Simulation summary

Calculations on AgZnPO$_{4}$ (space group I$\bar{4}$, tetragonal) with WC (remark: doubtful) yield a hole mass (harmonic mean over directions) of 3.944 m_e.
Calculations on Ga$_{4}$SeS$_{3}$Te$_{2}$ (space group Cm, monoclinic) with r2SCAN meta-GGA (remark: doubtful) yield a hole mass (harmonic mean over directions) of 0.625 m_e.
With r²SCAN+SOC, we obtain for Ge$_{5}$S$_{2}$Se$_{2}$Te (space group R3m, rhombohedral) (remark: doubtful: the gap is so narrow that the bands may be inverted) a hole mass (harmonic mean over directions) of 0.312 m_e.
With r2SCAN meta-GGA, we obtain for Ba$_{2}$InGaBi$_{2}$ (space group Pm, monoclinic) (remark: doubtful) a hole mass (harmonic mean over directions) of 0.301 m_e.
With r²SCAN+D3(BJ), we obtain for ZrSnS$_{4}$ (space group C2/m, monoclinic) (remark: doubtful: differences from other cells or methods may come from unequal k-meshes, smearings or other settings) a hole mass (harmonic mean over directions) of 0.773 m_e.
Calculations on Mg$_{2}$SeI$_{2}$ (space group R$\bar{3}$m, rhombohedral) with optB88-vdW yield a hole mass (harmonic mean over directions) of 0.580 m_e.
Calculations on WMoS$_{2}$Se$_{2}$ (space group Pmc2$_{1}$, orthorhombic) with rev-vdW-DF2 yield a hole mass (harmonic mean over directions) of 0.898 m_e.
Calculations on Al$_{3}$GaGe$_{2}$O$_{10}$ (space group Pnn2, orthorhombic) with GGA-PBEsol yield a hole mass (harmonic mean over directions) of 2.927 m_e, a median energy of the optical transitions of 10.87 eV and an energy of mixing from Ga2GeO5 and Al2GeO5 in the Pnnm structure of 1.533 meV/atom.
Calculations on BeIn$_{2}$GeN$_{4}$ (space group I$\bar{4}$2m, tetragonal) with EV93 yield a hole mass (harmonic mean over directions) of 0.336 m_e.
Calculations on a freestanding sheet of Sn$_{2}$InSbTe$_{5}$ (space group Cmc2$_{1}$, orthorhombic) (N = 2 layers) with r²SCAN+rVV10 yield a hole mass (harmonic mean over directions) of 0.195 m_e.
Calculations on Cs$_{2}$Mg$_{2}$Zn$_{6}$As$_{5}$P (space group Fmm2, orthorhombic) with DFT-LDA (remark: doubtful: the gap is so narrow that the bands may be inverted) yield a hole mass (harmonic mean over directions) of 0.257 m_e.
Calculations on Cs$_{2}$LiIrBr$_{6}$ (space group P$\bar{3}$m1, trigonal) with rSCAN (remark: doubtful) yield a hole mass (harmonic mean over directions) of 2.498 m_e.
With TASK, we obtain for half-Heusler HfPtPb (space group F-43m) a hole mass (harmonic mean over directions) of 0.186 m_e.
Calculations on InCuHfSeS$_{2}$ (space group P2$_{1}$/m, monoclinic) with GGA-PBEsol (remark: doubtful: the gap is so narrow that the bands may be inverted) yield a hole mass (harmonic mean over directions) of 0.349 m_e.
Calculations on CaYAgS$_{3}$ (space group P2$_{1}$/m, monoclinic) with mBEEF yield a hole mass (harmonic mean over directions) of 0.646 m_e.
Calculations on CdZn$_{3}$STe$_{3}$ (space group Amm2, orthorhombic) with DFT-LDA yield a hole mass (harmonic mean over directions) of 0.201 m_e.
With GGA-PBEsol, we obtain for Yb$_{6}$O$_{6}$Se$_{2}$S (space group P$\bar{3}$1m, trigonal) a hole mass (harmonic mean over directions) of 0.642 m_e, a shear modulus (Hill average) of 74.89 GPa, a Young's modulus (Hill average) of 189.4 GPa, a highest zone-centre vibration of the computed cell of 525.2 cm⁻¹, a median energy of the optical transitions of 7.075 eV and an energy of mixing from Yb2O2Se and Yb2O2S in the P-3m1 structure of 4.956 meV/atom.
With r2SCAN meta-GGA, we obtain for Ti$_{4}$Mn$_{4}$Co$_{4}$Sn$_{3}$Ge (space group P$\bar{4}$3m, cubic) (remark: doubtful: the gap is so narrow that the bands may be inverted) a hole mass (harmonic mean over directions) of 0.416 m_e.
With GGA-PBEsol, we obtain for SrAl$_{2}$S$_{2}$Se$_{2}$ (space group Cccm, orthorhombic) a hole mass (harmonic mean over directions) of 0.744 m_e, a shear modulus (Hill average) of 22.78 GPa, a Young's modulus (Hill average) of 56.86 GPa, a highest zone-centre vibration of the computed cell of 474.8 cm⁻¹, a Poisson's ratio (Hill average) of 0.248 and a longitudinal speed of sound in a polycrystal of 4.394 km/s.
With SCAN+rVV10, we obtain for BeCu$_{2}$Br$_{4}$ (space group I$\bar{4}$2m, tetragonal) a hole mass (harmonic mean over directions) of 1.465 m_e.
Calculations on Mg4CdHgZn2Se8 (space group Pm) with N12 yield a hole mass (harmonic mean over directions) of 0.331 m_e.
With r2SCAN meta-GGA, we obtain for CdMg3Zn2O6 (space group Cm) (remark: doubtful) a hole mass (harmonic mean over directions) of 1.204 m_e.
With TM, we obtain for Pb$_{3}$SnSe$_{2}$Te$_{2}$ (space group Cm, monoclinic) (remark: doubtful) a hole mass (harmonic mean over directions) of 0.178 m_e.
Calculations on Ba2SnTiO6 (space group Fm-3m) with GGA-PBEsol (remark: doubtful) yield a hole mass (harmonic mean over directions) of 1.098 m_e.